Calculated properties

formula; symmetry; system; method; result
cesium sodium phosphide CsNa2P; R-3m; fixed CsNa2As cell; rMGGAC; theoretical energy gap 1.1 eV
Si2C3; C2/m; +2% [100] uniaxial strain, lateral dimensions fixed; TASK; electron effective mass 0.54 m_e
Fe5Co2Pd; R3m; -; r2SCAN meta-GGA; "ρ_calc 8.630 g/cm³; avg. NN distance rNN 2.430 Å; lattice constant a 4.080 Å; c lattice constant 20.16 Å; average of the 8 shortest interatomic distances from the Pd site 2.548 Å"
cesium magnesium cadmium arsenide CsMg2Cd2As3; Pmmm; -; DFT (PBEsol); cell volume per atom 27 Å^3/atom